Calculated properties

We ran hybrid DFT (HSE06) on a pair made of Nb replacing Hf and N replacing O in monoclinic HfO<sub>2</sub> (minimum-energy configuration at every charge state) (remark: the pair may not be bound; the supercell may bias an open shell's anisotropy; not checked against measurements) and found that its change in defect formation energy at -1.5% volumetric strain under hydrostatic deformation, charge state -2, Fermi level at the VBM is 124 meV, its change in defect formation energy at +1.5% volumetric strain under hydrostatic deformation, charge state -2, Fermi level at the VBM is -81 meV, its E<sub>form</sub>(ε<sub>biax</sub> = -2%) − E<sub>form</sub>(ε<sub>biax</sub> = 0), (001) plane, q = -2, E<sub>F</sub> = E<sub>V</sub> is 282 meV, its E<sub>form</sub>(ε<sub>biax</sub> = +2%) − E<sub>form</sub>(ε<sub>biax</sub> = 0), (001) plane, q = -2, E<sub>F</sub> = E<sub>V</sub> is -214 meV, its ΔE<sub>f</sub> (q = -2, E<sub>F</sub> = E<sub>VBM</sub>) at -1% strain under uniaxial stress along [100] is 113 meV and its ΔE<sub>f</sub> (q = -2, E<sub>F</sub> = E<sub>VBM</sub>) at +1% strain under uniaxial stress along [100] is -108 meV.